| Crystal | Space group | System | Functional | Remark | Result |
|---|---|---|---|---|---|
| wurtzite Ga0.75Sc0.25N with Y on 2.08% of the cation sites | - | stress-free, one quasi-random Ga35Sc12YN48 cell | LDA | the same calculation in HSE06 missed its lab check | calculated energy gap (counting any defect levels) 2.56 eV |
| clean w-ZnO(10-10) | - | reaction Zn* + HfCl4(g) → [1 Hf in Zn's place, with 2 Cl adsorbed]* + ZnCl2(g) at a top Zn atom (originally bonded to 3 O), 1.34 nm² slab cell | RPBE//r²SCAN+rVV10 | not checked against measurements | energy of reaction for the conversion -2.18 eV |
| Si(111) covered by 1 ML H (one per top Si atom) | - | etch step (*Si)SiF3 + HF(g) → *SiH + SiF4(g) (HF breaking the last Si-Si back bond; once the site has reacted with 2 HF), 1.15 nm² slab cell | RPBE//r²SCAN+rVV10 | not checked against measurements | E_ads of the reactant prior to reaction (more negative = stronger binding) -0.03 eV; overall reaction energy, separated reactants to separated products -1.99 eV; ΔE_rxn (separated reactants → adsorbed products, before desorption) -1.77 eV; product desorption energy -0.23 eV |
| bixbyite In2O3 | Ia-3 | Cr on In's site, C2-symmetric In site, charge +1, 2 unpaired electrons, no free-carrier scattering | HSE06 (partly with r²SCAN force constants) + T-matrix and Boltzmann transport | the same calculation in r2SCAN missed its lab check on dopants that give free carriers; the defect's scattering is probably a little low; leaves out scattering by the defect's spin or reorientation | kL (300 K, defect conc. 1e17 cm⁻³) 12.8 W m⁻¹ K⁻¹; kL (300 K, defect conc. 1e18 cm⁻³) 12.7 W m⁻¹ K⁻¹; κL at 300 K with 1 × 10¹⁹ defects/cm³ 12.7 W m⁻¹ K⁻¹; κL at 300 K with 1 × 10²⁰ defects/cm³ 12.0 W m⁻¹ K⁻¹; κph (T = 300 K, n_def = 1 × 10²¹ cm⁻³) 8.99 W m⁻¹ K⁻¹ |
| InGaZnO4 | P2/m | native oxygen interstitial complexed with aluminum replacing zinc, Ga and Zn ordered in rows, charge 0, spin 1/2, about C1 symmetry, nucleus: Zn with 5 O at 2.00 to 2.22 Å, 2.38 Å from the atom with the most spin | r²SCAN on HSE06 geometries | this charge is never the stable one; the isotropic part lacks core polarization | ⁶⁷Zn Fermi contact parameter a -8.16 MHz; axial hyperfine parameter b(⁶⁷Zn) (where A∥ = a + 2b) 1.95 MHz |
| wurtzite AlN with Ca on 4.17% of the cation sites and Ti on 4.17% of the cation sites | - | stress-free, one quasi-random Al44Ca2Ti2N48 cell | r²SCAN+rVV10 | - | average Bader charge of Al 2.50 e; average Bader charge of Ca 1.42 e; average Bader charge of Ti 2.05 e; average Bader charge of N -2.43 e |
| amorphous Si3N4 surface with 4.3 NH2 nm⁻² and 4.3 NH nm⁻² | - | reaction N-H* + Mo(NMe2)4 → N-Mo(NMe2)3* + HNMe2 (Mo(NMe2)4 = tetrakis(dimethylamido)molybdenum) at a full inhibitor layer of acetic acid (bound by AcOH + NH2* → C2H3O2* + NH3; 4.3 per nm²), less one molecule per cell,, in-plane cell area 1.16 nm² | HSE06-D3(BJ)//r²SCAN+rVV10 | not checked against measurements; its edge-sharing tetrahedra may be unusually reactive; one patch of a glass that a learned potential made; the slab has a lower form | transition-state energy relative to the separated reactants 1.10 eV; Ea from the adsorbed state 1.95 eV; change in transition-state energy on inhibition, inhibited minus uninhibited, most favourable site on each surface 1.30 eV; overall reaction energy, separated reactants to separated products -0.04 eV |
| clean RuAl(110) slab | - | surface Ru atom (bonded to 6 Al and 4 Ru, and to 2 Si of the adsorbate; 0.1 Å above the adsorbate-free surface's top heavy atom) beside reacted Si2Cl6 (split into Cl3Si2 (on Ru) and 3 × Cl (on Al and Ru)), surface coverage 1.00 nm⁻² | r²SCAN on r²SCAN+rVV10 geometries | other products may be lower | Bader charge on Ru in the ground state -2.20 e; Bader charge on Ru in the core-hole state, including the charge of the hole -2.01 e |